Calculated properties

phonons alone in r2SCAN, at 300 K predicts that SnIn3O6 [R-3] has a r2SCAN electron mean free path at 300 K of 20.5 nm.
phonons alone in r2SCAN, at 300 K predicts that Ga3ZnCa4 [Pmm2] has a r2SCAN electron mean free path at 300 K of 4.3 nm.